Computed values

optB88-vdW//rev-vdW-DF2 predicts that the bond-breaking step CH3CH2I* → CH2CH2I* + hydrogen adatom on molybdenum (110) with a preadsorbed C6H6 density of 1.7 nm⁻² (1.75 nm² cell) (remark: the same calculation in rev-vdW-DF2 missed its lab check on clean surfaces' barriers; the clean surface's value is doubtful; the saddle is mainly another motion than the bond's breaking; a reactant or product has no intact minimum; the clean surface's cell may differ in width; further bonds break past the saddle) has a ΔΔE_TS (covered − clean, each vs. gas phase) of 0.00 eV.
rev-vdW-DF2 predicts that HCOOH(ads) → CHOH(ads) + O(ads) on chd-precovered (1.3 nm⁻²) Ru(0001) (1.59 nm² cell, chd: 1,3-cyclohexadiene) (remark: this method missed its lab check on clean surfaces' barriers; the search may have missed a lower arrangement of the layer; the clean surface's cell may differ in width) has a ΔΔE_TS (covered − clean, each vs. gas phase) of 0.12 eV.
RPBE//rev-vdW-DF2 gives H2* → 2 H* on Ni/Si-terminated NiSi(111) at 6.9 Cl nm⁻² precoverage (1.16 nm² cell) (remark: DFT didn't follow the whole path; it binds differently on the clean surface) a ΔΔE_TS (covered − clean, each vs. gas phase) of 0.53 eV.
RPBE//rev-vdW-DF2 predicts that the reaction Si2Cl6* → 2 SiCl3* on Si-terminated tetragonal MoSi2(112) precovered with 19.4 Mo per nm² (1.24 nm² cell) (remark: the clean surface's value is doubtful; only an estimate, as no saddle converged; a reactant or product has no intact minimum; it binds differently on the clean surface) has a ΔΔE_TS (covered − clean, each vs. gas phase) of -1.30 eV.
r2SCAN+rVV10//rev-vdW-DF2 gives the reaction SiH3N(CH3)2* → SiH2N(CH3)2* + H* on Co/Si-terminated CoSi(100) precovered with 3.4 CO per nm² (1.17 nm² cell) (remark: the same calculation in rev-vdW-DF2 missed its lab check on clean surfaces' barriers; the slab's lower magnetic state isn't used; the clean surface's value is doubtful) a ΔΔE_TS (covered − clean, each vs. gas phase) of -0.16 eV.
rev-vdW-DF2 gives the reaction Ir(CH2CHCHCH2)(Cp)* + O* → Ir(CH2CHCHCH2)* + cyclo[CH(O)CHCHCHCH]* on Ir(211) precovered with 7.7 O per nm² (1.82 nm² cell) (remark: this method missed its lab check on clean surfaces' barriers; the path's real top is probably higher; the clean surface's value is doubtful; the clean surface was searched harder than the layer; only an estimate, as no saddle converged; the clean surface's cell may differ in width; it binds differently on the clean surface) a ΔΔE_TS (covered − clean, each vs. gas phase) of 4.13 eV.
rev-vdW-DF2 gives the CH3CH(CH3)OH* → CH3CH(CH3)O* + H* step on the (111) facet of Rh precovered with 1.3 hfac per nm² (1.57 nm² cell, hfac: hexafluoroacetylacetonate) (remark: this method missed its lab check on clean surfaces' barriers; the barrier may be too high, as the path starts above the reactants' lowest state; the clean surface's cell may differ in width) a ΔΔE_TS (covered − clean, each vs. gas phase) of -0.15 eV.